DFT results

According to RPBE-D3//r2SCAN+rVV10, AlMe2Cl adsorbed on α-quartz SiO2(10-10) with 7.6 vicinal silanols per nm² (coverage 0.76 per nm², intact) (remark: the same calculation in r2SCAN+rVV10 missed its lab check; counts from the monomer, though the vapour can be largely dimers) has an energy of adsorption, negative when adsorption is favorable of -1.12 eV.